Simulation summary

| Formula | Method | Si-F distance in the transition state (breaking bond) [Å] | Magnitude of the transition state's imaginary frequency (rigid slab) [cm-1] | Net Bader charge on the adsorbate in the transition state [e] | Zero-point correction to the forward barrier [eV] |
|---|---|---|---|---|---|
| the reaction SiF2* → SiF* + F* on Mo/Si-terminated tetragonal MoSi2(110) | rev-vdW-DF2 | 2.37 | 199 | -0.82 | -0.02 |